DFT results

compound  space group  case  measured  theory  remark  work function [eV]
AlSb  Cmcm  (100) surface, 8.2 Å film  AlSb (zincblende, F-43m): work function = 4.86 eV  LDA  -  4.81
Sb₂STe₂  -  silicon incorporated on the antimony sublattice (5-fold site) in a sheet, 1-in-12 replacement  -  PBE+D3(BJ)  -  4.67
Al₄Cu₂Ni  R3m  (112̄0) slab, 5.5 Å thin film  -  r2SCAN+rVV10  -  4.38
Ga₂Zr₃  P4/mbm  (100) slab, 11.0 Å thin film  -  PBE  -  3.69
Ga₃AsBi₂  Imm2  (010) slab, 6.5 Å thin film  -  PBE+D4  -  4.34
Al₄CuRu  R3̄m  (112̄0) slab, 4.0 Å thin film  -  LDA  -  4.55
molybdenum monocarbide (MoC)  P6₃/mmc  (101̄0) slab, 5.0 Å thin film  MoC (phase not stated): work function = 3.8 eV  PBEsol  -  4.63
gallium bismuthide (GaBi)  -  (110) surface slab, around 13 angstroms thick, outermost bismuth swapped out for phosphorus  -  PBE  -  4.59
PdPtFe₂  Pmmm  (110) slab, 8.7 Å thin film  -  WC  -  4.83
ScTaMnCo  P4mm  (110) surface, 8.6 Å film  -  PBEsol  doubtful  4.24
Pb₄AuRh  I422  (100) slab, 10.4 Å thin film  -  LDA  -  3.96
NiCoO2  R-3m  (11-20) surface, 8.3 Å film  -  r²SCAN  -  4.50
SnGe  Pmma  (001) slab, H-capped slab of thickness 12.5 Å  -  RPBE  doubtful  4.61
AlMoSi  P3₂12  (0001) slab, 4.4 Å thin film  -  r²SCAN  doubtful  4.25
Ni₂PtFe  Pmmm  (110) slab, 8.3 Å thin film  -  LDA  -  5.54
MnP-type PdGe  Pnma  (001) surface, 6.3 Å film  -  PBE  -  4.33